Computed values

1. MnSe (space group Amm2), Sb substituting for Se (5-fold site), 1 in 12: PBEsol (remark: doubtful) substitution energy 1.6 eV
2. Cd5MgTe6 (space group P2), In-for-Cd substitution (In_{Cd}) (site 3 of 3), on 1 of 10 sublattice sites: r²SCAN (remark: doubtful) total spin magnetic moment of the cell 0.000 μB, largest atomic spin magnetic moment 0.000 μB
3. Pb2Mg2Se3Te (space group P1), neutral Mg antisite on the Pb site (Mg_{Pb}) (next to 5 Se and 1 Te), supercell size: 32 atoms: HSE06 calculated max. energy gap near EF 1.813 eV, calculated energy of the lowest unoccupied state relative to the highest occupied state 1.813 eV
4. HgCuAgSiS4 (space group I-4), (100) surface plane, film thickness 5.5 Å: r²SCAN surface energy γ 0.5 J/m^2
5. Sc4Ru3Pd (space group P4/mmm), neutral Ru vacancy (site 1 of 3), 32-atom cell, from the pure elements: r²SCAN+SOC energy of formation 1.9 eV
6. Hg2Cd3MgTe6 (space group C2), Al-for-Hg substitution (Al_{Hg}) (site 2 of 2), on 1 of 6 sublattice sites: r²SCAN (remark: doubtful) substitution energy 0.1 eV
7. MnGaGe (space group P4/nmm), Nb substituting for Ge, 1 in 8: PBEsol+DMFT max. long-lived d moment (PM state) 2.625 μB, maximum instantaneous local moment of a d shell 3.039 μB
8. Au8AgCuBa4Sb6 (space group I-42m): r²SCAN mixing energy relative to Ba2AgAu4Sb3 and Ba2CuAu4Sb3 in the P-4m2 structure -2.857 meV atom⁻¹
9. L12 Pd3Ti (space group Pm-3m), Nb-for-Ti substitution (Nb_{Ti}), on 1 of 8 sublattice sites: HSE06 (remark: doubtful) density of states within about 0.4 eV of the Fermi energy 0.661 states/eV per atom
10. Hg2Cd3Se2Te3 (space group Cm): r²SCAN average volume per atom 33 Å³ per atom
11. MoZr2HfC4 (space group R3m), neutral Hf antisite on the Zr site (Hf_{Zr}) (site 1 of 2), pure-element reservoirs, 32-atom supercell: PET-MAD-S 1.6 (machine-learned potential) (remark: doubtful: the cells may differ in a second way, such as a distortion that only some of them made, so their differences needn't come from the stated change) energy of formation -0.3 eV
12. FeY2C2 (space group C2/m): PBEsol density of states within about 0.2 eV of the Fermi energy 0.612 states/eV per atom, near-EF spin polarization 10.34 %, largest atomic spin magnetic moment 0.592 μB
13. CsTlTe (space group P3m1), (11-20) surface, 14.9 Å film: LDA (remark: doubtful: it includes the strain energy of another functional's geometry) surface energy γ 0.2 J/m^2
14. FeW3S4 (space group P-1): MACE-MPA-0 (machine-learned potential) average volume per atom 17 Å³ per atom
15. Ti2FeCoSb2 (space group I-42d), (110) surface, 6.2 Å film: PBEsol total magnetic moment per atom 0.2 μ_B/atom
16. AlCr6P (space group Pm-3), Se-for-P substitution (Se_{P}), on 1 of 4 sublattice sites: PBEsol density of states within about 0.4 eV of the Fermi energy 0.712 states/eV per atom